DFT results

MgVO3 (Cmcm), +2.4% biaxial strain in the (100) plane, other dimensions held
functional: r²SCAN
net magnetic moment μ: 0.20 μB/atom

NiPd2Fe (P4/mmm)
functional: optB88-vdW+SOC
net magnetic moment μ: 1.11 μB/atom

UPt2Sn (P63/mmc), +0.8% (0001) biaxial strain
functional: GGA-PBEsol
net magnetic moment μ: 0.33 μB/atom

V2Al5Fe (Cmmm), P = 5 GPa
functional: GGA-PBEsol
net magnetic moment μ: 0.52 μB/atom